Computed values

Formula, System, Functional, Remark, Free energy of adsorption with harmonic vibrational contributions at 200 °C and 10 Pa [eV], Free energy of adsorption with harmonic vibrational contributions at 300 °C and 10 Pa [eV], Free energy of adsorption with harmonic vibrational contributions at 400 °C and 10 Pa [eV]
CH3CH2CH2CH3 on Al-terminated θ-CuAl2(001), -, optB88-vdW//rev-vdW-DF2, the same calculation in rev-vdW-DF2 missed its lab check on binding energies, 0.67, 0.89, 1.11
BH2Cl_ads on copper (111), -, optB88-vdW//rev-vdW-DF2, the same calculation in rev-vdW-DF2 missed its lab check on binding energies, 0.31, 0.55, 0.80
MoCl3_ads on molybdenum (111), -, rev-vdW-DF2, "this method missed its lab check on binding energies; some starts fell apart, so it may be short-lived", -5.75, -5.46, -5.17
BCl3_ads on rhodium (111), -, rev-vdW-DF2, this method missed its lab check on binding energies, -0.18, 0.06, 0.30
CH3CHCH2 adspecies on the Si termination of NiSi2(111), -, rev-vdW-DF2, this method missed its lab check on binding energies, 0.29, 0.57, 0.84
EtCpH/Ru(10-11), EtCpH: 1-ethylcyclopentadiene, r²SCAN+rVV10//rev-vdW-DF2, the same calculation in rev-vdW-DF2 missed its lab check on binding energies, -1.97, -1.66, -1.36
CH3CCH on the Si/Ti-terminated C54 TiSi2(131) surface (a < b < c setting), -, r²SCAN+rVV10//rev-vdW-DF2, the same calculation in rev-vdW-DF2 missed its lab check on binding energies, -1.62, -1.35, -1.07
HCl adsorbed on Mo/N-terminated β-Mo2N(001), -, rev-vdW-DF2, "this method missed its lab check on binding energies; some starts fell apart, so it may be short-lived", 0.53, 0.72, 0.92
HCN on Al/Ni-terminated NiAl(110), -, RPBE//rev-vdW-DF2, the same calculation in rev-vdW-DF2 missed its lab check on binding energies, 0.81, 1.07, 1.32
Al(C2H5)2F adspecies on the Al termination of Al3Ti(110), -, optB88-vdW//rev-vdW-DF2, "the same calculation in rev-vdW-DF2 missed its lab check on binding energies; some starts fell apart, so it may be short-lived", -0.05, 0.23, 0.51
SiHF3(ads) on hex. MoSi2(10-11) (Si-term.), -, optB88-vdW//rev-vdW-DF2, the same calculation in rev-vdW-DF2 missed its lab check on binding energies, 0.79, 1.00, 1.21
Rh(C2H4)2Cp adsorbed on Al/Rh-terminated RhAl(110), -, r²SCAN+rVV10//rev-vdW-DF2, the same calculation in rev-vdW-DF2 missed its lab check on binding energies, 0.38, 0.64, 0.91